Computed values

We ran LDA on the (11-20) surface of ScBN2 [P3m1] (9.1 Å film) (remark: doubtful: it includes the strain energy of another functional's geometry) and found that its surface energy γ is -1.6 J m-2.
When the (10-10) surface plane of Pt3GeBi5 [P31m] (film 5.7 angstroms in thickness) is calculated with PBEsol, the computed VBM–CBM gap is 0.0 eV.
We ran r2SCAN on Ca2Rh4AlSi3 [P-4m2] and found that its a-axis length is 4.113 Å and its unit-cell parameter c is 9.940 Å.
We ran PBEsol on LaYRh4Si4 (lanthanum yttrium rhodium silicide) [Cmmm] and found that its density of states N(E) averaged over approximately EF ± 0.4 eV is 0.470 states/eV per atom.
We ran r2SCAN on the (100) surface plane of ordered W0.5Mo0.5C [Imm2] (film 4.3 angstroms in thickness) and found that its work function is 4.4 eV.
When KAg3ZrS4 (potassium silver zirconium sulfide) [P-43m] is calculated with PBEsol, the CBM effective mass is 0.31 m_e.
We ran r2SCAN on a (11-20) thin film of intermetallic IrCu3Al6 (thickness ≈ 8 Å, Ti substituted for the outermost Al) (remark: doubtful) and found that its work function is 3.9 eV.
When substitutional Zn on the Ge site (Zn(Ge)) in La3Pt3Ge (lanthanum platinum germanide) [P-1] (1 out of 4) is calculated with optB88-vdW, the density of states N(E) averaged over approximately EF ± 0.4 eV is 0.737 states/eV per atom.
When the (100) surface plane of AgCuAl2S4 (silver copper aluminum sulfide) [I-42m] (film 8.0 angstroms in thickness) is calculated with r2SCAN+D3(BJ)-ATM, the IP is 6.0 eV.
We ran r2SCAN on the (100) surface plane of thallium periodate (TlIO4) [I41/a] (film 8.8 angstroms in thickness) and found that its IP is 7.2 eV.
When BeSiSb2 [I-42d] is calculated with PBEsol, the ΔEf is 0.1 eV/atom.
We ran r2SCAN on the (001) surface plane of clinopyroxene CaFeGe2O6 (film 5.2 angstroms in thickness) and found that its mean NN distance is 1.800 Å, its z_max − z_min of the slab's atomic positions is 4.662 Å and its closest atom–atom distance is 1.689 Å.